According to HSE06 hybrid DFT, the carbon-tin pair (C_O–Sn_Si) in alpha-quartz silicon(IV) oxide (charge +1, spin 1/2, about C1 symmetry, nucleus: O with 2 Si at 1.62 Å, 3.04 Å from the atom with the most spin) (remark: this charge is never the stable one) has a ¹⁷O A-tensor eigenvalue of smallest magnitude of -8.31 MHz, a ¹⁷O A-tensor eigenvalue of intermediate magnitude of -8.49 MHz, a ¹⁷O principal hyperfine coupling constant (largest in magnitude) of -11.6 MHz and a core contribution to the ¹⁷O Fermi contact term of 0.44 MHz.